Calculated properties

Ti3Sn2O10 (space group Cmm2) | r2SCAN | STH level depth 1.03 eV | self-trapping energy for holes 0.21 eV | O-centered hole polaron level depth 1.03 eV
NbO(AsO4) (space group P4/n) | r2SCAN | STH level depth 1.82 eV | self-trapping energy for holes 0.60 eV
Ge(TeO3)2 (space group P21/c) | r2SCAN | STH level depth 1.79 eV | self-trapping energy for holes 0.498 eV
Ga2GeO5 (space group Pnnm) | r2SCAN | STH level depth 2.16 eV | self-trapping energy for holes 0.935 eV
Mg2AsN3 (space group Cmc21) | r2SCAN | STH level depth 0.90 eV | self-trapping energy for holes 0.106 eV
RbNd2CuS4 (space group Cmcm) | r²SCAN+rVV10 | STH level depth 0.36 eV | self-trapping energy for holes 0.08 eV
Zr3SnO8 (space group P-43m) | r2SCAN | STH level depth 1.83 eV | self-trapping energy for holes 0.70 eV
KNaGeO3 (space group Pna21) | r2SCAN | STH level depth 2.20 eV | self-trapping energy for holes 0.94 eV
double perovskite Sr2ScSbO6 (space group P21/c) | r2SCAN | STH level depth 1.43 eV | self-trapping energy for holes 0.473 eV
Rb2Ti4O9 (space group C2/m) | r2SCAN | STH level depth 2.14 eV | self-trapping energy for holes 0.85 eV
WOF4 (space group I4) | r²SCAN+rVV10 | STH level depth 3.24 eV | self-trapping energy for holes 1.141 eV
Ca4OF6 (space group P42/nmc) | r2SCAN | STH level depth 2.91 eV | self-trapping energy for holes 1.387 eV
Ga2SnO4 (space group Ama2) | r2SCAN | STH level depth 1.97 eV | self-trapping energy for holes 0.90 eV
Y6WO12 (space group R-3) | r2SCAN | STH level depth 1.98 eV | self-trapping energy for holes 0.738 eV
Li6Zr2O7 (space group C2/c) | r2SCAN | STH level depth 2.36 eV | self-trapping energy for holes 0.876 eV
β-Sr2SiO4 (space group P21/c) | r2SCAN | STH level depth 2.66 eV | self-trapping energy for holes 1.06 eV | O-centered hole polaron level depth 2.66 eV